DFT results

gas-phase dissociative ionization e⁻ + CuH(acac) → Cu(acac)⁺ + H + 2 e⁻, acac: acetylacetonato
functional: B2GP-PLYP-D3(BJ)//ωB97X-D3(BJ)
remark: not checked against measurements
0 K thermochemical limit for the reaction: 9.59 eV

gas-phase DI channel e⁻ + CHF2I → 2e⁻ + CHF2⁺ + I
functional: PBE0-D3(BJ)//ωB97X-D3(BJ)
0 K thermochemical limit for the reaction: 10.98 eV

dissociative ionization of gaseous (CF3)2CHOH to CF3CHOH⁺ + CF3 + 2e⁻ by electron impact, parent molecule: hexafluoroisopropanol
functional: r²SCAN-D4//ωB97X-D3(BJ)
0 K thermochemical limit for the reaction: 11.79 eV

process SbF2Cl(g) + e⁻ → SbFCl(g) + F⁺(g) + 2e⁻
functional: B2GP-PLYP-D3(BJ)//ωB97X-D3(BJ)
remark: not checked against measurements
0 K thermochemical limit for the reaction: 22.13 eV

process OsCl3(g) + e⁻ → OsCl2(g) + Cl⁺(g) + 2e⁻
functional: ωB97M-V//ωB97X-D3(BJ)
remark: not checked against measurements
0 K thermochemical limit for the reaction: 15.93 eV

gas-phase ion-pair formation e⁻ + Zn(tBu) → Zn⁺ + tBu⁻ + e⁻
functional: ωB97M-V//ωB97X-D3(BJ)
remark: not checked against measurements
0 K thermochemical limit for the reaction: 9.77 eV

the gas-phase dissociative ionization e⁻ + RhS → Rh⁺ + S + 2 e⁻
functional: B2GP-PLYP-D3(BJ)//ωB97X-D3(BJ)
remark: not checked against measurements; an atom's spin-orbit lowering may be too small
0 K thermochemical limit for the reaction: 11.12 eV

the gas-phase ion-pair formation e⁻ + HSCH2CH2SH → CH2SH⁺ + CH2SH⁻ + e⁻, parent molecule: 1,2-ethanedithiol
functional: ωB97M-V//ωB97X-D3(BJ)
remark: not checked against measurements
0 K thermochemical limit for the reaction: 10.24 eV